First-principles data

According to PBE, TaVO5 (space group P21/m) (+1.2% biaxial strain in the (001) plane) has a hole effective mass (harmonic mean over directions) of 2.314 mₑ, an E_strained − E_unstrained of 1.998 meV/atom and a mean in-plane stress (negative in compression) of 1.973 GPa. According to LDA, monoclinic AlGa2InP4 (space group #8) has a hole effective mass (harmonic mean over directions) of 0.203 mₑ.